Calculated properties

When a B atom (in BCl2; bonded to 2 Cl, and to O of the surface) of reacted BCl3 (split into BCl2HO (with OH from the slab, with no bond to the surface) and Cl (on Si)) on Si(100)-(2×1), with one OH and one H on each dimer, and every OH on the same side of the row (coverage 0.85 per nm²) is calculated with r²SCAN+rVV10 (remark: other products may be lower), the minimum B–Cl bond length is 1.76 Å, the d_max(B–Cl) is 1.77 Å, the length of the B-O bond to the substrate is 1.33 Å and the z coordinate relative to the highest non-hydrogen atom of the slab without adsorbate is 2.0 Å.

We ran r²SCAN+rVV10 on a B atom (bonded to 3 Cl) of intact adsorbed BCl3 on clean (110) surface of RuAl (coverage 1.00 × 10¹⁴ cm⁻²) (remark: at best metastable, as a reacted form is lower) and found that its minimum B–Cl bond length is 1.73 Å, its d_max(B–Cl) is 1.75 Å and its z coordinate relative to the highest non-hydrogen atom of the slab without adsorbate is 3.5 Å.

When a B atom (in BCl2; bonded to 2 Cl, and to O of the surface) of reacted BCl3 (split into BCl2 (on O and Ru) and Cl (on Ru)) on Ru(0001), with a quarter layer of O in hcp hollows (2×2) (coverage 0.99 per nm²) is calculated with r²SCAN+rVV10 (remark: other products may be lower), the minimum B–Cl bond length is 1.75 Å, the d_max(B–Cl) is 1.87 Å, the length of the B-O bond to the substrate is 1.29 Å and the z coordinate relative to the highest non-hydrogen atom of the slab without adsorbate is 1.8 Å.

When a B atom (bonded to 3 Cl, and to Si of the surface) of intact adsorbed BCl3 on bare NiSi(010), in the setting Pnma, whose b is the shortest axis (coverage 0.89 per nm²) is calculated with r²SCAN+rVV10 (remark: the thin slab distorts; the surface is metastable, as it has a lower form; at best metastable, as a reacted form is lower), the minimum B–Cl bond length is 1.79 Å, the d_max(B–Cl) is 2.05 Å, the length of the B-Si bond to the substrate is 2.08 Å and the z coordinate relative to the highest non-hydrogen atom of the slab without adsorbate is 2.0 Å.

When a B atom (bonded to 3 Cl, and to Ir of the surface) of intact adsorbed BCl3 on clean Ir(111) surface (coverage 0.98 × 10¹⁴ cm⁻²) is calculated with r²SCAN+rVV10 (remark: at best metastable, as a reacted form is lower), the minimum B–Cl bond length is 1.78 Å, the d_max(B–Cl) is 1.97 Å, the length of the B-Ir bond to the substrate is 2.12 Å and the z coordinate relative to the highest non-hydrogen atom of the slab without adsorbate is 2.1 Å.